Simulation summary

Crystal & Symmetry & Functional & Remark & Mean atomic volume [Å^3/atom] \\
\hline
CuMnSeTe & R3m & DFT (PBEsol) & not the ground state & 18.9 \\
ordered Sn$_{0.5}$Si$_{0.5}$O$_2$ & Pmn2$_1$, orthorhombic & DFT (PBE) & - & 10.2 \\